According to r²SCAN, B₄N₃P (Pm) has a mean atomic volume of 7 Å^3/atom.
At the rVV10 level, Pd₃TeSe₅ (R3) shows a mean atomic volume of 22 Å^3/atom.